DFT results

With HSE06+D3, we obtain for BeCd3Se4 in I-42m, #121 a total magnetic moment per atom of 0.00 μB/atom.
Calculations on a Ni2Zr6N(001) slab in C2/m, #12 (spin-restricted) with DFT (PBEsol) yield a work function Φ of 3.17 eV.
With RPBE, we obtain for the (100) surface of Zr5CrSb2 in I4/mcm (remark: on (100), with the saddle 1.29 eV below the gas) a RPBE energy barrier for dissociative chemisorption of N2(g) of 0.00 eV.
Calculations on Ti2V2C3 in C2/m with r2SCAN+rVV10 yield a mass density of 5.18 g/cc, an E_compound − E_competing phases of -4 meV per atom, an E_coh of 6.96 eV/atom and a total density of states (TDOS) at E_F of 0.38 per eV per atom.
With r2SCAN+rVV10, we obtain for ScBr in R-3m, #166 an elongation of the Wulff polyhedron of 1, an equilibrium morphology flatness of 3.62, a percentage of total facet area from the dominant form in the equilibrium morphology of 66 %, an area-averaged γ of the equilibrium crystal shape (ECS) of 0.26 J/m^2, an energy of formation of a 5 nm nanocrystal of -1.254 eV/atom and a Wulff shape sphericity Ψ of 0.67.
Calculations on Mn2Fe(CN)6 in P-31m with hybrid DFT (HSE06) yield a calculated band gap of 4.89 eV.
Calculations on Sc4SnS2 in I41/amd with r2SCAN+rVV10 yield an area-averaged γ of the equilibrium crystal shape (ECS) of 1.186 J/m^2, a percentage of total facet area from the dominant form in the equilibrium morphology of 22 %, an equilibrium morphology flatness of 1, an elongation of the Wulff polyhedron of 1.05, a Wulff shape sphericity Ψ of 0.97 and an energy of formation of a 5 nm nanocrystal of -1.184 eV/atom.
Calculations on La2P4O13 in C2221, #20 with DFT (r2SCAN) yield an incompressibility of 65 GPa.
Calculations on AlHf2N MAX phase with DFT (r2SCAN) yield a volume of 15.6 Å³/atom.
With r2SCAN+U, we obtain for Fe2SiO4 in Pnma, #62 a η_OER of 0.66 V, a ΔG_O* − ΔG_OH* of 1.45 eV, an OH adsorption free energy of -0.05 eV and an abs(ΔG_O* − ΔG_OH* − 1.6 eV) of 0.15 eV.
Calculations on a ThSiS(001) slab in I4/mmm, #139 with DFT (r2SCAN) yield a work function Φ of 4.17 eV.
Calculations on BSe in R-3m, #166 with QSGW with the vertex yield a fundamental gap from vertex-corrected quasiparticle self-consistent GW of 3.51 eV and a smallest direct gap in vertex-corrected quasiparticle self-consistent GW of 4.55 eV.
Calculations on a ZnLiAsO4(100) slab in I-4, #82 with r2SCAN+rVV10 yield an E_surf of 0.79 J/m^2.
Calculations on a Fe2LuSi2(116) slab in I4/mmm, #139 with DFT (r2SCAN) yield a work function Φ of 4.18 eV.
Calculations on Ga3Fe5 in Cmmm, #65 with DFT (r2SCAN) yield a shear modulus μ of 52 GPa.
With DFT (r2SCAN), we obtain for a dilute C solute in MoYN2 in Pnma, #62 a solution energy of C on the N site of 0.65 eV, a solution energy of C on the N site at saturation of 1.02 eV and a C_N defect relaxation volume ΔV_rel of 2.1 Å^3.